hydroxylated monoclinic HfO2(001), with 7.6 bridging OH per nm², after adding 7.6 HF per nm², one impact of a neutral 25 eV Ar atom, incident along the normal, aimed at a point 0.1 Å from the highest Hf atom, on a line that passes 0.70 Å from F at the top and 1.99 Å from H at the top, slab at 0 K, at the moment of the greatest force on the projectile | r2SCAN+rVV10 on r2SCAN geometries (remark: not checked against measurements; one trajectory, not a mean) | potential energy relative to the slab at rest and the projectile at infinity: 7.36 eV